{"compound": "HCl adsorbed on Al/Ru-terminated RuAl(110)", "method": "rev-vdW-DF2", "remark": "this method missed its lab check", "adsorption energy ΔE_ads (exothermic negative) [eV]": -0.41}